an intermediate of the gas-phase reaction Al(CH3CH(CH3)O)(CH3)2 + Si(OH)3(Si(OH)3) → Al(Si(OH)3)(CH3)2 + Si(OH)3(OCH(CH3)2), singlet, whose only reacting bonds are the old Al-O and the new Si-O; second reactant: a molecular model of an oxygen vacancy, which is an Si-Si bond; surface modeled: silica by PBE0-D3(BJ)//ωB97X-D3(BJ) (remark: not checked against measurements) => relative enthalpy at 298 K (vs. separated reactants) -70.0 kJ mol⁻¹
polar orthorhombic (Pca21) Hf0.5Zr0.5O2 with uncompensated vacancies on 3.12% of the O sites, (111) film at -2% biaxial strain, one quasi-random Hf16Zr16O62 cell by PBEsol (remark: not checked against measurements) => lattice parameter a 5.192 Å, unit-cell edge b 5.003 Å, c 5.001 Å
a-Ta2O5 slab with 4.7 surface OH per nm², HfCl4 adsorbed on a full inhibitor layer of butanethiol (bound by BuSH + OH* → C4H9S* + H2O; 3.1 per nm²), 1.27 nm² cell, gas at 10 Pa by transition-state theory on optB88-vdW//r²SCAN+rVV10 (remark: not checked against measurements; one patch of a glass that a learned potential made; the slab has a lower form; with estimated vibrations) => log10 of the equilibrium site occupancy (fraction of sites) by the intact molecule at 250 °C, neglecting reactions -0.2
a-InGaO (In:Ga = 2:1), O atom (bonded to 2 In and 1 Ga; 3.45 Å from the defect) at an O vacancy holding one H (charge +1; as H on metal; the missing O was bonded to 3 In and 1 Ga; nearest metals In at 2.1 Å, Ga at 2.1 Å, In at 2.4 Å, In at 2.6 Å and In at 3.3 Å) by r2SCAN (remark: such values missed their lab check; a learned potential made the glass) => C_Q (e²qQ/h) of ¹⁷O 4.58 MHz, quadrupole asymmetry parameter η 0.37